Within transition-state theory on r2SCAN+rVV10, HfCl4 adsorbed on a full inhibitor layer of pyrrole (bound by pyrrole → C4H4N* + ½ H2; 4.0 per nm²), less one molecule per cell, on clean Cu(111) (1.48 nm² surface unit cell, gas-phase pressure of 10 Pa) (remark: not checked against measurements; the inhibitors move aside, over an unknown barrier; with estimated vibrations) is found to have a lg θ_eq for molecular adsorption at 250 °C, with no reactions considered of 0.0.

Within ωB97M-V//ωB97X-D3(BJ), the process NbI5(g) + e⁻ → NbI4(g) + I⁺(g) + 2e⁻ (remark: not checked against measurements; far from the other functionals; includes a large, rough spin-orbit shift) is found to have a minimum energy thermochemically required for the reaction at 0 K of 11.36 eV.

the surface reaction Mo(NH2)F2(ads) → Mo(NH)F2(ads) + H(ads) on the Mo/N-terminated (001) plane of β-Mo2N was studied in rev-vdW-DF2 (remark: this method puts whole depositions too far uphill), where its ΔE_r (each adsorbed species calculated separately) equals -0.10 eV.

Within transition-state theory with Eckart tunneling on PW6B95-D3(BJ)//ωB97X-D3(BJ), the gas-phase protolysis HfF4 + HCOOH → Hf(HCOO)F3 + HF (remark: the same calculation in ωB97M-V missed its lab check on rates; overstated, as the saddle lies below the reactants) is found to have a log10(k_∞/cm³ molecule⁻¹ s⁻¹) at 100 °C of -12.9, a log10(k_∞/cm³ molecule⁻¹ s⁻¹) at 200 °C of -13.2, a log10(k_∞/cm³ molecule⁻¹ s⁻¹) at 300 °C of -13.3 and a log10(k_∞/cm³ molecule⁻¹ s⁻¹) at 400 °C of -13.3.

Within r²SCAN, C15 MgCu2 (remark: not checked against measurements) is found to have a G/A (ballistic) across (001) of 0.919 ×10¹⁵ S/m², a G/A (ballistic) across (110) of 0.959 ×10¹⁵ S/m², a G/A (ballistic) across (111) of 0.901 ×10¹⁵ S/m² and a direction-averaged specific Sharvin conductance of 0.936 ×10¹⁵ S/m².

Within transition-state theory on RPBE with r2SCAN+rVV10's prefactor, an isolated Mo adatom on Al(111) (remark: the same calculation in r2SCAN+rVV10 missed its lab check on barriers; a lower route may have been missed; a lower site may have been missed; functionals disagree on its spin; the prefactor is assumed, and may be tenfold off) is found to have a rate per path of the adatom exchange mechanism with a surface-layer atom at 25 °C of 1.7e+10 s⁻¹, a rate per path of the adatom exchange mechanism with a surface-layer atom at 100 °C of 5e+10 s⁻¹ and a rate per path of the adatom exchange mechanism with a surface-layer atom at 250 °C of 1.7e+11 s⁻¹.

Within r²SCAN, an O atom (bonded to 2 In and 1 Ga; 2.54 Å from the defect) at an O vacancy holding one H (charge +1; as H on metal; the missing O was bonded to 1 In, 1 Ga and 1 Zn; nearest metals Ga at 1.7 Å, Zn at 2.0 Å, In at 2.3 Å, Ga at 2.8 Å and Ga at 3.3 Å) in a-InGaZnO4 (low density, 5.53 g/cc) (remark: such values missed their lab check; a learned potential made the glass; includes a lasting rearrangement of the glass) is found to have a NQCC C_Q for ¹⁷O of 5.89 MHz and a quadrupolar asymmetry parameter η_Q of 0.27.

the reaction CNH* → CN* + H* on Ru/Si-terminated CsCl-type RuSi(110) was studied in optB88-vdW//rev-vdW-DF2 (remark: the same calculation in rev-vdW-DF2 missed its lab check), where its intrinsic activation energy of the surface step, from the adsorbed reactant equals 1.24 eV.